Simulation summary

Mg2RbCsP2 in No. 99 / PET-MAD-S 1.6 (machine-learned potential) (remark: without LO-TO splitting) / highest optical phonon frequency at Γ: 330 1/cm
NiCoLa2O6 in No. 148, +2.4% shear deformation between [11-20] and [1-100] / r²SCAN (remark: without LO-TO splitting) / highest optical phonon frequency at Γ: 584 1/cm